ordered GaP0.5Sb0.5 in P3m1, trigonal, ordering with P3m1 symmetry, 50% of pairs unlike by PBEsol → E_rel (reference: P3m1 ordering, 25% unlike pairs) 4.112 meV/atom
Ti2Si2MoC5 in P3m1, trigonal, ordering with P3m1 symmetry, 12% of pairs unlike by revTPSS (remark: doubtful: it includes the strain energy of another functional's geometry) → E_rel (reference: P3m1 ordering, 25% unlike pairs) 13.05 meV/atom
Sn3SSe3Te2 in P3m1, trigonal, ordering with P3m1 symmetry, 0% of pairs unlike by r²SCAN+rVV10 (remark: doubtful: it includes the strain energy of another functional's geometry) → E_rel (reference: P3m1 ordering, 25% unlike pairs) -0.131 meV/atom
AlGaN2 in P3m1, P3m1 order with 12% unlike pairs by PBEsol → E_rel (reference: P3m1 ordering, 25% unlike pairs) -0.908 meV/atom